At the PBEsol+D3(BJ) level, O2 Se1 (Fm-3m) shows a computed minimum direct energy gap of 1.278 eV.
According to r2SCAN, YGaBr6 (Fm-3m) has a formation energy from the elements of -1.42 eV per atom.
According to SevenNet-0 (machine-learned potential), ordered Ta0.2Nb0.8N (R-3m) (at 6 GPa) has a volume per atom of 10.8 Å³ per atom.
According to PBEsol, AuSn2Sb3 (Cm) has an average DOS within approximately ±0.4 eV of the Fermi level of 0.278 states/eV per atom.
At the HISS level, intermetallic La2Pt8NiPd (P6/mmm) (remark: doubtful: it includes the strain energy of another functional's geometry) shows a relative energy E_rel (reference: P-6m2 ordering) of -19.34 meV/atom.
At the r2SCAN level, VCo3 (Pm-3m) (+3% biaxial strain in the (111) plane, other dimensions held) shows a computed energy band gap of 0.00 eV.
At the HSE06 level, 6H-ZnS (+2% biaxial strain in the (10-10) plane) shows a computed energy band gap of 3.09 eV. When unstrained ZnS (6H, P63mc) is measured, the band gap is 3.84 eV.
At the HSE06 level, Re2Sn3Te10 (rhenium tin telluride) (P-3m1) (remark: doubtful: it includes the strain energy of another functional's geometry) shows a formation energy from the elements of 0.11 eV per atom.
At the HSE06 level, Mo4CuGeC2 (P-6m2) shows a formation energy from the elements of 0.05 eV per atom.
At the rev-vdW-DF2 level, ordered FeS0.25Te0.75 (P4mm) shows a formation energy from the elements of -0.17 eV per atom.
At the SOGGA level, PrAgO3 (praseodymium silver oxide) (R-3c) (remark: doubtful: the run may have ended in a false, metastable or unconverged electronic or spin state) shows a computed energy band gap of 0.17 eV.
According to revTPSS, ordered MgSn0.5Si0.5N2 (I-4) (remark: doubtful: it includes the strain energy of another functional's geometry) has a relative energy E_rel (reference: I-42m ordering) of -22.16 meV/atom.
According to PBEsol, ordered In0.4Al0.6As0.8Sb0.2 (Imm2) has a formation energy from the elements of -0.26 eV per atom.
At the r2SCAN+rVV10 level, intermetallic PdZn (Pmmn) shows an average DOS within approximately ±0.2 eV of the Fermi level of 0.301 states/eV per atom and a mean carrier speed at the Fermi energy of 8.646 10⁵ m/s.
At the rVV10 level, ordered InTe0.5Se0.25S0.25 (R3m) shows a G_VRH of 13.27 GPa, an E_VRH of 34.30 GPa, a single-crystal elastic constant C11 of 54.99 GPa, a single-crystal elastic constant C12 of 19.31 GPa, a single-crystal elastic constant C13 of 17.19 GPa and a single-crystal elastic constant C33 of 36.04 GPa.
At the r2SCAN level, PtPd3Ge2 (platinum palladium germanide) (P-6m2) shows a computed energy band gap of 0.00 eV.
According to mBEEF, Rb2LaInO4 (rubidium lanthanum indium oxide) (P2/m) (on the lattice of Rb2LaYO4) has a directional harmonic mean hole mass ⟨1/mh*⟩⁻¹ of 1.763 m_0.
According to r2SCAN, intermetallic Ta8Ru3Mg (P4/mmm) has a volume per atom of 17.0 Å³ per atom.
At the HSE06 level, ordered Ga1.5Al1.5P2N (P3m1) (-2.4% biaxial strain in the (11-20) plane) shows a volume per atom of 16.4 Å³ per atom.
According to PBEsol, FeCo4Pd2Pt3 (Pmm2) (at 5 GPa) has an average DOS within approximately ±0.2 eV of the Fermi level of 1.055 states/eV per atom, a spin polarization P close to the Fermi level of -65.19 % and a largest atomic spin magnetic moment of 2.876 μB.
According to EV93, MnTiVO4 (manganese titanium vanadium oxide) (Cm) has an average DOS within approximately ±0.2 eV of the Fermi level of 0.207 states/eV per atom, a spin polarization P close to the Fermi level of -12.60 % and a largest atomic spin magnetic moment of 4.302 μB.
According to MACE-MPA-0 (machine-learned potential), intermetallic VCr5Sn2 (P-4m2) has a formation energy from the elements of 0.24 eV per atom.
At the PBEsol level, ordered In0.6Al0.2Ga0.2P0.2As0.8 (C2) shows a volume per atom of 25.3 Å³ per atom.
At the r2SCAN level, cubic PbVO3 (Pm-3m) shows a density of 8.715 g/cm^3, a ⟨dNN⟩ of 2.100 Å, a unit-cell parameter a of 3.878 Å and a mean bond length between the Pb site and its 12 nearest neighbours of 2.742 Å.
At the HSE03 level, ordered Nb3In0.5Ga0.5 (Pm-3) (+2.4% uniaxial strain along [111]) shows a computed energy band gap of 0.00 eV.
According to LDA, KIrS2 (potassium iridium sulfide) (P-3m1) has a directional harmonic mean hole mass ⟨1/mh*⟩⁻¹ of 0.873 m_0, a G_VRH of 44.65 GPa, an E_VRH of 113.9 GPa, a single-crystal elastic constant C11 of 175.1 GPa and a single-crystal elastic constant C12 of 65.29 GPa.
According to EV93, Na3Mn2BiO6 (C2) (+0.75% biaxial strain in the (001) plane) has a magnetization M of 0.00 μB/atom.
At the PBEsol level, MgCdZnSe3 (P63mc) (at 6 GPa) shows a computed energy band gap of 1.22 eV.
According to r2SCAN, Ag4SbBi (F-43m) has a bulk modulus K of 81 GPa.
According to SevenNet-0 (machine-learned potential), Ag1 Ga1 Mg2 Se1 Te3 (Cm) has a volume per atom of 31.2 Å³ per atom.
According to PBEsol, CoNiSi2 (cobalt nickel silicide) (P2_1) (+2.4% biaxial strain in the (010) plane) has a volume per atom of 11.1 Å³ per atom.
According to r2SCAN+D3(BJ), Ge1 Se3 Ti1 (R-3) (at 4.5 GPa) has a dilatation ΔV/V of -9.014 %.